Calculated properties

compound & space group & system & theory & result & measured \\
\hline
monoclinic W$_{2}$La$_{2}$O$_{9}$ & P2$_{1}$/c & - & r2SCAN+U & ΔE$_{f}$ -3.00 eV per atom & W2La2O9 (P-1): formation enthalpy = -3707 kJ/mol \\
monoclinic BiTeSe$_{3}$ & P2$_{1}$/m & - & r2SCAN+rVV10 & calculated electronic band gap 0.00 eV & - \\
Zr3N & R-3c & (11-26) surface & r²SCAN & E$_{surf}$ 2.02 J/m2 & - \\
TiS2 & P-3m1 & - & r²SCAN & optical dielectric constant calculated with r2SCAN 14.88 & electronic permittivity = 13.7 (in the basal plane, infrared reflectivity) \\